Ir_3 on clean α-MoO₃(010), without surface reaction by rev-vdW-DF2 (remark: the same calculation in r2SCAN+rVV10 missed its lab check) → energy of the heaped or upright form less the flat-lying form 1.13 eV
cluster of 5 Mn atoms on W(110), without surface reaction by r²SCAN+rVV10 (remark: this method missed its lab check) → energy of the heaped or upright form less the flat-lying form 1.48 eV
Ir_4/1T-PtSe₂ (monolayer), without surface reaction by rev-vdW-DF2 (remark: the same calculation in r2SCAN+rVV10 missed its lab check; a much lower form may have been missed; rests on an intact structure that is metastable against reacting with the surface) → energy of the heaped or upright form less the flat-lying form -0.91 eV
a 3-atom Cu cluster on α-cristobalite SiO2(101) with 2.4 OSiMe3 and 2.4 OH per nm², unreacted with the surface by rev-vdW-DF2 (remark: the same calculation in r2SCAN+rVV10 missed its lab check; may include a change of the surface itself; an atom lies within the surface; the flat form isn't level) → energy of the heaped or upright form less the flat-lying form -0.26 eV